Computed values

GGA-PBEsol predicts that Ga at the Sn position (site 3 of 6) in AuCuSn2 (P1, no. 1) (1 in 12) has an a-axis lattice constant of 4.169 Å, a lattice constant b of 5.287 Å, a unit-cell edge length c of 11.15 Å, an average bond length at the dopant site (6 nearest neighbors) of 2.690 Å and a ΔV_atom/V_atom of -1.649 %.
LDA predicts that the (100) La3Si2C2 surface (I4/mmm, no. 139) (9.5 Å film) has a computed energy gap of 0.00 eV.
r²SCAN predicts that LiCuAg2Cl4 (I-42m) has a median optical transition energy of 8.654 eV and an alloy formation enthalpy from the I-42m parent compounds LiAg3Cl4 and LiCu3Cl4 of 3.712 meV atom⁻¹.
HSE gives neutral S on the Se site in CdAl2S3Se (P1, no. 1) (35-atom cell) a computed maximum bandgap in the neighbourhood of the Fermi energy of 3.595 eV and a computed HOMO-LUMO gap of 3.595 eV.